DFT results

formula & space group & system & functional & result \\
\hline
La2AlFeO6 (lanthanum aluminum iron oxide) & P4/mmm & - & PBE & electronic density of states near the Fermi level (within about 0.4 eV) 0.312 states/eV per atom; DOS spin polarization near EF -76.00 %; maximum atom-resolved spin moment 1.370 μ_B; ΔH_mix relative to LaAlO3 (Pm-3m) and LaFeO3 (Pm-3m) 37.71 meV per atom \\
Ga3AlN2As2 & P3m1 & neutral As interstitial, 32-atom cell & PBE & electronic density of states near the Fermi level (within about 0.4 eV) 0.177 states/eV per atom \\